ZrSn2S5Se (Cm, #8), two-dimensional (2D) nanosheet, 2 layers thick; HISS; electron affinity 5.45 eV